Calculated properties

Al2O3 in Pnma | PBEsol | static relative permittivity 6.6 [expt.: Al2O3 (amorphous): static permittivity = 9.8 (ac value)]
Hf$_{2}$MoC$_{3}$ in P3m1 | WC | calculated bandgap 0.00 eV